Within DFT (r2SCAN), a Zn atom (bonded to 4 O; 3.20 Å from the defect) at interstitial H (charge +1; as a hydroxyl; nearest metals Ga at 2.4 Å, In at 2.6 Å, Zn at 3.2 Å, Zn at 3.4 Å and Ga at 3.8 Å) in amorphous InGaZnO4 of low density (5.24 g/cm³) (remark: not checked against measurements; a learned potential made the glass; the structure isn't a minimum in HSE06; without the cell's charged background, about 0.2 eV higher per unit of positive charge; with the core hole its sign may differ) is found to have an initial-state Zn 1s binding energy relative to the average for zinc in the defect-free film of 0.17 eV and an initial-state chemical shift of the Zn 1s XPS binding energy from the same atom's defect-free value of 0.13 eV.
A Zn atom (bonded to 4 O; 2.47 Å from the defect) at interstitial H (charge +1; as a hydroxyl; nearest metals Zn at 2.5 Å, Zn at 2.5 Å, In at 2.7 Å, Ga at 2.9 Å and Zn at 3.0 Å) in amorphous In-Ga-Zn oxide (In:Ga:Zn = 1:3:6) was studied in DFT (r2SCAN) (remark: not checked against measurements; a learned potential made the glass; the structure isn't a minimum in HSE06; without the cell's charged background, about 0.2 eV higher per unit of positive charge; with the core hole its sign may differ), where its initial-state Zn 1s binding energy relative to the average for zinc in the defect-free film equals 0.00 eV and its initial-state chemical shift of the Zn 1s XPS binding energy from the same atom's defect-free value equals 0.09 eV.
A Zn atom (bonded to 4 O; 3.73 Å from the defect) at an O vacancy holding one H (charge +1; as H on metal; the missing O was bonded to 2 In and 1 Zn; nearest metals Zn at 1.8 Å, In at 2.1 Å, Zn at 2.7 Å, In at 2.7 Å and Zn at 2.9 Å) in amorphous In-Zn oxide (In:Zn = 1:3) was studied in DFT (r2SCAN) (remark: not checked against measurements; a learned potential made the glass; includes a lasting rearrangement of the glass; without the cell's charged background, about 0.2 eV higher per unit of positive charge; with the core hole its sign may differ), where its initial-state Zn 1s binding energy relative to the average for zinc in the defect-free film equals 0.24 eV and its initial-state chemical shift of the Zn 1s XPS binding energy from the same atom's defect-free value equals -0.07 eV.
A Zn atom (bonded to 4 O; 3.82 Å from the defect) at interstitial H (charge -1; as a hydroxyl; nearest metals Ga at 2.5 Å, Zn at 2.7 Å, In at 2.8 Å, Ga at 3.4 Å and Zn at 3.6 Å) in amorphous multicomponent oxide with In, Ga and Zn cations in a mole ratio of 1:1:4 was studied in DFT (r2SCAN) (remark: not checked against measurements; a learned potential made the glass; metals trap two of the electrons, and in HSE06 such forms are almost never as stable as charge +1; includes a lasting rearrangement of the glass; without the cell's charged background, about 0.2 eV higher per unit of positive charge; with the core hole its sign may differ), where its initial-state Zn 1s binding energy relative to the average for zinc in the defect-free film equals 0.94 eV and its initial-state chemical shift of the Zn 1s XPS binding energy from the same atom's defect-free value equals 0.27 eV.